Simulation summary

- cubic cobalt aluminum silicide Co<sub>3</sub>Al<sub>3</sub>Si<sub>4</sub> (Im-3m, No. 229): r2SCAN meta-GGA electron–phonon coupling constant times mean square phonon energy (r2SCAN, including any spin–orbit correction) 285 meV², logarithmic average phonon frequency ω<sub>log</sub> in r2SCAN, including any spin-orbit correction 23.3 meV
- hexagonal intermetallic La<sub>2</sub>Zn<sub>3</sub>Al<sub>6</sub> (P-62m, No. 189): r2SCAN meta-GGA electron–phonon coupling constant times mean square phonon energy (r2SCAN, including any spin–orbit correction) 138 meV², logarithmic average phonon frequency ω<sub>log</sub> in r2SCAN, including any spin-orbit correction 18.8 meV
- cubic scandium magnesium nitride Sc<sub>6</sub>Mg<sub>2</sub>N (Fm-3m, No. 225): r2SCAN meta-GGA electron–phonon coupling constant times mean square phonon energy (r2SCAN, including any spin–orbit correction) 133 meV², logarithmic average phonon frequency ω<sub>log</sub> in r2SCAN, including any spin-orbit correction 22.6 meV
- hexagonal intermetallic AuPb (P6<sub>3</sub>/mmc, No. 194): Eliashberg theory (on r2SCAN's linear response, with PBEsol's spin-orbit correction) electron–phonon coupling constant times mean square phonon energy (r2SCAN, including any spin–orbit correction) 30 meV², logarithmic average phonon frequency ω<sub>log</sub> in r2SCAN, including any spin-orbit correction 5.9 meV
- orthorhombic scandium oxide ScO (Pmmn, No. 59): r2SCAN meta-GGA electron–phonon coupling constant times mean square phonon energy (r2SCAN, including any spin–orbit correction) 330 meV², logarithmically averaged phonon energy ħω_log 33.1 meV
- hexagonal intermetallic ScCu<sub>3</sub>Al<sub>2</sub> (P6<sub>3</sub>/mmc, No. 194): r2SCAN meta-GGA electron–phonon coupling constant times mean square phonon energy (r2SCAN, including any spin–orbit correction) 117 meV², logarithmic average phonon frequency ω<sub>log</sub> in r2SCAN, including any spin-orbit correction 19.4 meV, superconducting thermodynamic critical field B<sub>c</sub> at T = 0 K 0 mT
- orthorhombic intermetallic BaSr<sub>2</sub>Ag<sub>4</sub> (Immm, No. 71): r2SCAN meta-GGA electron–phonon coupling constant times mean square phonon energy (r2SCAN, including any spin–orbit correction) 19 meV², logarithmic average phonon frequency ω<sub>log</sub> in r2SCAN, including any spin-orbit correction 7.9 meV
- orthorhombic intermetallic LaCoAl<sub>4</sub> (Pmma, No. 51): r2SCAN meta-GGA electron–phonon coupling constant times mean square phonon energy (r2SCAN, including any spin–orbit correction) 102 meV², logarithmic average phonon frequency ω<sub>log</sub> in r2SCAN, including any spin-orbit correction 17.3 meV, superconducting thermodynamic critical field B<sub>c</sub> at T = 0 K 0 mT
- trigonal scandium hafnium nitride Sc<sub>2</sub>HfN<sub>3</sub> (P-3m1, No. 164): Eliashberg theory (on r2SCAN's linear response, with PBEsol's spin-orbit correction) electron–phonon coupling constant times mean square phonon energy (r2SCAN, including any spin–orbit correction) 861 meV², logarithmic average phonon frequency ω<sub>log</sub> in r2SCAN, including any spin-orbit correction 40.7 meV
- tetragonal lutetium hafnium nitride Lu<sub>4</sub>HfN<sub>4</sub> (I4/m, No. 87): Eliashberg theory (on r2SCAN's linear response, with PBEsol's spin-orbit correction) electron–phonon coupling constant times mean square phonon energy (r2SCAN, including any spin–orbit correction) 545 meV², logarithmically averaged phonon energy ħω_log 27.3 meV
- rhombohedral indium telluride In<sub>3</sub>Te<sub>2</sub> (R-3m, No. 166): Eliashberg theory (on r2SCAN's linear response, with PBEsol's spin-orbit correction) electron–phonon coupling constant times mean square phonon energy (r2SCAN, including any spin–orbit correction) 46 meV², logarithmically averaged phonon energy ħω_log 8.3 meV
- cubic intermetallic MoAl<sub>12</sub> (Im-3, No. 204): r2SCAN meta-GGA electron–phonon coupling constant times mean square phonon energy (r2SCAN, including any spin–orbit correction) 264 meV², logarithmically averaged phonon energy ħω_log 25.8 meV
- orthorhombic zirconium germanide ZrGe<sub>2</sub> (Cmcm, No. 63): r2SCAN meta-GGA electron–phonon coupling constant times mean square phonon energy (r2SCAN, including any spin–orbit correction) 135 meV², logarithmic average phonon frequency ω<sub>log</sub> in r2SCAN, including any spin-orbit correction 19.5 meV
- tetragonal intermetallic Ti<sub>4</sub>WIr<sub>3</sub> (I4/mmm, No. 139): Eliashberg theory (on r2SCAN's linear response, with PBEsol's spin-orbit correction) electron–phonon coupling constant times mean square phonon energy (r2SCAN, including any spin–orbit correction) 173 meV², logarithmically averaged phonon energy ħω_log 13.7 meV
- orthorhombic intermetallic Ni<sub>5</sub>Al<sub>6</sub> (Immm, No. 71): r2SCAN meta-GGA electron–phonon coupling constant times mean square phonon energy (r2SCAN, including any spin–orbit correction) 186 meV², logarithmically averaged phonon energy ħω_log 22.1 meV
- orthorhombic As2 Nd3 Se1 (Immm, No. 71): r2SCAN meta-GGA electron–phonon coupling constant times mean square phonon energy (r2SCAN, including any spin–orbit correction) 71 meV², logarithmically averaged phonon energy ħω_log 15.6 meV
- MAX-phase Hf<sub>2</sub>SnN: Eliashberg theory (on r2SCAN's linear response, with PBEsol's spin-orbit correction) electron–phonon coupling constant times mean square phonon energy (r2SCAN, including any spin–orbit correction) 456 meV², logarithmic average phonon frequency ω<sub>log</sub> in r2SCAN, including any spin-orbit correction 19.1 meV
- cubic yttrium magnesium nitride Y<sub>3</sub>MgN (Pm-3m, No. 221): r2SCAN meta-GGA electron–phonon coupling constant times mean square phonon energy (r2SCAN, including any spin–orbit correction) 89 meV², logarithmic average phonon frequency ω<sub>log</sub> in r2SCAN, including any spin-orbit correction 10.1 meV
- CaRhBi (Pnma): Eliashberg theory (on r2SCAN's linear response, with PBEsol's spin-orbit correction) electron–phonon coupling constant times mean square phonon energy (r2SCAN, including any spin–orbit correction) 57 meV², logarithmic average phonon frequency ω<sub>log</sub> in r2SCAN, including any spin-orbit correction 8.8 meV
- orthorhombic intermetallic Cu<sub>7</sub>Ag (Pmmm, No. 47): r2SCAN meta-GGA electron–phonon coupling constant times mean square phonon energy (r2SCAN, including any spin–orbit correction) 49 meV², logarithmic average phonon frequency ω<sub>log</sub> in r2SCAN, including any spin-orbit correction 16.6 meV
- Sr3Nb4O12 (Im-3): r2SCAN meta-GGA electron–phonon coupling constant times mean square phonon energy (r2SCAN, including any spin–orbit correction) 510 meV², logarithmic average phonon frequency ω<sub>log</sub> in r2SCAN, including any spin-orbit correction 37.3 meV
- orthorhombic C1 Si1 Th1 W2 (Cmcm, No. 63): Eliashberg theory (on r2SCAN's linear response, with PBEsol's spin-orbit correction) electron–phonon coupling constant times mean square phonon energy (r2SCAN, including any spin–orbit correction) 429 meV², logarithmic average phonon frequency ω<sub>log</sub> in r2SCAN, including any spin-orbit correction 19.9 meV
- tetragonal intermetallic Ta<sub>5</sub>W<sub>4</sub> (I4/mmm, No. 139): Eliashberg theory (on r2SCAN's linear response, with PBEsol's spin-orbit correction) electron–phonon coupling constant times mean square phonon energy (r2SCAN, including any spin–orbit correction) 126 meV², logarithmically averaged phonon energy ħω_log 15.8 meV
- orthorhombic intermetallic Y<sub>2</sub>NiGaSn<sub>5</sub> (Amm2, No. 38): Eliashberg theory (on r2SCAN's linear response, with PBEsol's spin-orbit correction) electron–phonon coupling constant times mean square phonon energy (r2SCAN, including any spin–orbit correction) 78 meV², logarithmic average phonon frequency ω<sub>log</sub> in r2SCAN, including any spin-orbit correction 11.9 meV